Simulation summary

InGa2AlO6 [R3], R3 order with 23% unlike pairs by MACE-MPA-0+D3(BJ) (machine-learned potential) => energy relative to the R3 order with 54% unlike pairs 4.868 meV/atom
scandium indium aluminum oxide (Sc2InAlO6) [R3], ordered R3 structure with 46% unlike-atom pairs by SCAN (remark: doubtful: it includes the strain energy of another functional's geometry) => energy relative to the R3 order with 54% unlike pairs 9.131 meV/atom